We ran PBEsol on rescaled r²SCAN geometries on cleavage through a sheet of interstitial H in the (111) plane of C (Fd-3m) (36.48 H per nm² or 2 per primitive cell of the plane, neutral cell, cut between atomic planes 1.54 Å apart) (remark: not checked against measurements; the guests by themselves already part the crystal) and found that its change in relaxed ideal work of fracture per H atom (energy at the new surface minus that in the bulk, negative if embrittling) is -1.92 eV, its change in relaxed work of separation ΔW_sep/W_sep,0 relative to the pure crystal is -99.9 % and its relaxed work of separation W_sep (both surfaces combined) is 0.010 J/m^2.

We ran r²SCAN+rVV10 on r²SCAN geometries on cleavage through a sheet of interstitial H in the (0001) plane of Ru (P63/mmc) (7.9 H per nm² or 1 per 2 primitive cells of the plane, neutral cell, cut between atomic planes 2.13 Å apart) and found that its change in relaxed ideal work of fracture per H atom (energy at the new surface minus that in the bulk, negative if embrittling) is -0.97 eV and its change in relaxed work of separation ΔW_sep/W_sep,0 relative to the pure crystal is -18.9 %.

We ran DFT-r2SCAN on cleavage through a sheet of interstitial H in the (10-10) plane of GaN (P63mc) (wurtzite structure, 3.02 H per nm² or 1 per 2 primitive cells of the plane, neutral cell, cut between atomic planes 1.84 Å apart, with Ga and N outermost on both sides) (remark: not checked against measurements) and found that its change in relaxed ideal work of fracture per H atom (energy at the new surface minus that in the bulk, negative if embrittling) is -3.51 eV, its change in relaxed work of separation ΔW_sep/W_sep,0 relative to the pure crystal is -45.8 % and its relaxed work of separation W_sep (both surfaces combined) is 2.01 J/m^2.

We ran PBEsol on rescaled r²SCAN geometries on cleavage through a sheet of interstitial H in the (100) plane of Mo (Im-3m) (5.03 H per nm² or 1 per 2 primitive cells of the plane, neutral cell, cut between atomic planes 1.58 Å apart) (remark: may be of another magnetic state) and found that its change in relaxed ideal work of fracture per H atom (energy at the new surface minus that in the bulk, negative if embrittling) is -1.31 eV and its change in relaxed work of separation ΔW_sep/W_sep,0 relative to the pure crystal is -15.1 %.